Calculated properties

Q: What does Boltzmann equation in r²SCAN give for Pt3SnO8 (platinum tin oxide) (space group P2/m) (temperature: 300)?
A: The average lattice thermal conductivity at 300 K from the Boltzmann transport equation with r2SCAN is 51.71 W m-1 K-1, the smallest principal value of the lattice thermal conductivity tensor at 300 K calculated with the r²SCAN functional is 12.49 W m-1 K-1, the κL,max/κL,min (r2SCAN, 300 K) is 8.4, the average frequency-normalised phonon broadening at 300 K at the r2SCAN level is 0.4 % and the relative coherence contribution to the lattice thermal conductivity at 300 K (BTE, r2SCAN) is 0.36 %.

Task: estimate the Boltzmann equation in r²SCAN+rVV10 result for LuSi3O (space group P-3m1) (temperature: 300).
Answer: average lattice thermal conductivity at 300 K from the Boltzmann transport equation with r2SCAN 17.12 W m-1 K-1, κ_lat along the lowest-conductivity axis (T = 300 K, r2SCAN+rVV10) 6.99 W m-1 K-1, κ_lat anisotropy (most conductive over least conductive direction) at T = 300 K in r2SCAN with a dispersion correction 3.2, mean relative phonon linewidth at 300 K (dispersion-corrected r2SCAN) 0.8 % and relative coherence contribution to the lattice thermal conductivity at 300 K (BTE, r2SCAN) 0.94 %